perovskite-type SrHfO$_{3}$ in which calcium replaces 2 of the strontium atoms in 8 formula units, one quasi-random cell, stress-free, space group P21/m, pseudocubic axes a ≤ b ≤ c / PBEsol on r2SCAN+rVV10 geometries (remark: not checked against measurements) / average a-axis dynamical effective charge of hafnium: 5.65 e / ⟨Z*$_{bb}$⟩ of Hf: 5.68 e / mean Z*$_{cc}$(Hf): 5.72 e / average a-axis dynamical effective charge of oxygen: -2.71 e / ⟨Z*$_{bb}$⟩ of O: -2.71 e / mean Z*$_{cc}$(O): -2.75 e